DFT results

crystal & space group & system & theory & computed band gap [eV] & experiment \\
\hline
KYSe$_{2}$ & R-3m, rhombohedral & - & r2SCAN+rVV10 & 2.28 & - \\
CaFe2O4 & Pnma & - & r2SCAN+U+rVV10 & 1.87 & band gap = 1.9 eV (p-type) \\
NiTeO3 & Pnma & - & r2SCAN+U & 2.89 & - \\
MgIn & Pm, monoclinic & NM calculation & r2SCAN & 0.00 & - \\
Ag$_{2}$CdSiTe$_{2}$Se$_{2}$ & Fmm2, orthorhombic & - & HSE06 & 0.93 & - \\
NaAgF$_{4}$ & I4/mcm, tetragonal & - & HSE06 & 3.41 & - \\
Mo2Si & I4/mcm & - & HSE06 & 0.00 & - \\
Mo$_{4}$Al & I4/m, tetragonal & - & r2SCAN & 0.00 & - \\
CdAl$_{4}$Sb$_{4}$S & R3m, rhombohedral & - & HSE06 & 1.35 & - \\
BeAl$_{2}$Te$_{4}$ & I-4, tetragonal & - & HSE06 & 2.45 & - \\
La$_{12}$Ag$_{3}$MgGe$_{4}$S$_{28}$ & P3, trigonal & - & r2SCANh & 0.66 & - \\
ordered CsSnI$_{0.5}$Cl$_{2.5}$ & Amm2, orthorhombic & - & HSE06 & 1.56 & - \\